Simulation summary

* near-interfacial H_i defect in an a-SiO₂/a-InGaZnO₄ stack, amorphous InGaZnO₄ layer, 1.9 Å away from interface 2, bonded to 1 oxygen atom(s) when the charge is +1 and 1 when it is -1: HISS (remark: one site in one model; one charge is only metastable; the glass itself may hold the carrier; the H stays a proton, with its electrons on the stack's own atoms; the same calculation in HSE06 missed its lab check) thermodynamic transition level ε(+1/-1) relative to the valence band maximum of amorphous InGaZnO₄ 3.87 eV
* an O vacancy with added H near the interface of amorphous Al2O3 on amorphous InGaZnO4, 0.2 Å into the amorphous InGaZnO4 from interface 1: HSE06 (remark: one site in one model; a metastable level; the passivant doesn't stay bonded at the defect; its depth differs with its charge; this method missed its lab check) thermodynamic transition level ε(+2/+1) relative to the valence band maximum of amorphous InGaZnO₄ 1.29 eV
* near-interfacial O_i defect in an a-HfO₂/a-InGaZnO₄ stack, 1.4 Å from interface 1 in a-InGaZnO₄, bonded to 1 O for q = +2 and to 1 Ga + 3 Zn for q = -2: r2SCAN (remark: one site in one model; a metastable level in HSE06; the glass itself may hold the carrier; includes a wider rearrangement of the stack; the defect moves or rebonds away from this site; the same calculation in HSE06 missed its lab check) thermodynamic transition level ε(0/-1) relative to the valence band maximum of amorphous InGaZnO₄ 1.37 eV, thermodynamic transition level ε(-1/-2) relative to the valence band maximum of amorphous InGaZnO₄ 1.11 eV